DFT results

| compound | space group | system | theory | remark | result | measured |
|---|---|---|---|---|---|---|
| AcNi₅ | P6/mmm | - | r2SCAN | - | max. atomic moment 0.50 Bohr magnetons; spontaneous magnetization 0.25 T; spin polarization ratio at the Fermi energy (absolute value) 56 %; magnetic energy difference ΔE = E_other − E_FM (lowest-energy other order) 25 meV per magnetic atom | - |
| CaNi₂Zn₃(303̄1) slab | P6/mmm | non-spin-polarized | r2SCAN | - | E_surf 1.3 J/m² | - |
| In₂WN₄(112̄0) slab | R3̄ | - | r2SCAN | - | E_surf 1.3 J/m² | - |
| Sr₁₆Bi₈Sc₇RhO₄₈(1̄11) slab | P1̄ | - | r2SCAN | may be polar | E_surf 1.2 J/m² | - |
| ordered InSb₀.₅As₀.₅ | P4₁2₁2 | - | r2SCAN+rVV10 | - | average volume per atom 33 Å³/atom | - |
| KLaV2O7 | Cmcm | no spin | r2SCAN | - | D_calc 2.82 g/cm^3; E_coh per atom 5.98 eV atom⁻¹ | - |
| MoTeO6 | P-1 | - | r2SCAN+U | - | shear modulus G 86 GPa; Young modulus 189 GPa | - |
| CoAlGe₂Te₆ | R3 | - | r2SCAN+rVV10 | - | shear modulus G 19 GPa; Young modulus 47 GPa | - |
| Ca₃LaH₉ | P3m1 | - | r2SCAN | - | net magnetic moment μ 0.0 Bohr magnetons per atom | - |
| Ce₈Pt₂ZrO₂₀ | P1 | - | r2SCAN+U | - | enthalpy of formation -3.3 eV atom⁻¹ | - |
| Mn₁₆CoNi₃Bi₈ | P422 | - | r2SCAN | - | surface energy weighted by Wulff facet area fractions 0.69 J/m²; relative area of the most exposed facet family in the Wulff construction 67 %; Wulff shape flatness 1; elongation of the equilibrium morphology 1.46; sphericity Ψ of the equilibrium particle shape 0.85; E_form (5 nm NP) 0.034 eV atom⁻¹ | - |
| BaY₃Si₈CN₁₃ | P3 | - | r2SCAN0 | - | theoretical bandgap 5.3 eV | - |
| Rb3Er2SbS6 | C2/m | (10-1) surface | r2SCAN | - | E_surf 0.3 J/m² | - |
| YTi2O4 | Cmcm | - | r2SCAN | - | shear modulus G 105 GPa; Young modulus 268 GPa | - |
| ordered Ca₂Ga₂AlO₇ | C2 | - | derived from HSE06, and from the study of self-trapping (r2SCAN, with the carrier's self-interaction removed), with any spin-orbit correction | - | theoretical conduction band minimum relative to the small hole polaron level, with any spin-orbit correction to E_g 1.58 eV | - |
| Sb₃AsTe₆ | P2₁/m | - | HSE06 | - | theoretical direct band gap 0.47 eV | - |
| Er₆PtCl₁₀ | P1̄ | U: 5, valence: 3 | r2SCAN+U, with Er³⁺ and U = 5 eV | - | position of the highest occupied 4f level (r2SCAN+U) -7.7 eV; r2SCAN+U energy of the lowest unoccupied 4f state 1.0 eV | - |
| NbTe₂ | P6₃/mmc | - | r2SCAN+rVV10 | - | D_calc 6.89 g/cm^3; energy relative to the most stable decomposition products -49 meV atom⁻¹; E_coh per atom 4.43 eV atom⁻¹; Fermi-level density of states 0.31 per eV per atom | NbTe2 (hexagonal): density 7.6 g/cm³ (298 K) |
| hexagonal ZnTe | P6₃mc | - | a fit to the RPA's screening (on r2SCAN's bands) | - | inverse screening length μ 1.18 Å⁻¹ | - |
| Ir₆Pt₂B₈I(001) slab | C2/m | - | r2SCAN | - | work function Φ 5.0 eV | - |
| Ti₇Ga₂Sn₂B₈ | Pmn2₁ | - | r2SCAN | - | net magnetic moment μ 0.0 Bohr magnetons per atom | - |
| Bi₂Re₃O₉ | I23 | - | a learned potential, on a structure that the potential relaxed and DFT didn't | - | MLIP-relaxed volume (no DFT relaxation) 13.04 Å³/atom; MLIP formation energy (MLIP-relaxed structure, no DFT relaxation) -1.324 eV atom⁻¹; MLP-predicted formation energy with respect to competing phases for a structure relaxed by the MLP only, without DFT 135 meV atom⁻¹ | - |
| In(SeO4)(OH) | P-1 | - | HSE06+D3 | - | theoretical bandgap 4.9 eV | - |
| Hf₃B₂Te | P6₃/mmc | - | r2SCAN | - | D_calc 11.10 g/cm^3; energy relative to the most stable decomposition products 89 meV atom⁻¹; E_coh per atom 6.38 eV atom⁻¹; Fermi-level density of states 0.25 per eV per atom | - |